rev-vdW-DF2 gives C2 Si1 Ti1 (P-6m2) a DOS near EF (about ±0.2 eV) of 0.108 states/eV per atom, a Hill shear modulus of 52.45 GPa, a VRH Young's modulus of 142.1 GPa, a c11 of 341.8 GPa, a c12 of 300.4 GPa and a c13 of 52.07 GPa.

GGA-PBE predicts that CoFe (Pm-3m) has a DOS near EF (about ±0.2 eV) of 0.719 states/eV per atom, a spin polarization near EF of -62.41 % and a highest spin magnetic moment among all atomic sites of 2.749 μB. As measured, CoFe (Pm-3m) has an ordered moment of 2.8 μB (for Fe, ordered alloy, approximate, neutron diffraction and magnetization).

GGA-PBEsol predicts that Pt4GeSi3 (Pm) (-1.2% biaxial strain in the (100) plane) has a DOS near EF (about ±0.2 eV) of 0.239 states/eV per atom, an energy relative to the unstrained structure of 4.054 meV/atom and an average in-plane stress (σxx + σyy)/2 (tensile > 0) of -3.337 GPa.

r²SCAN predicts that Li (Im-3m) has a DOS near EF (about ±0.2 eV) of 0.437 states/eV per atom and a Fermi velocity averaged over the Fermi surface of 9.312 10⁵ m/s.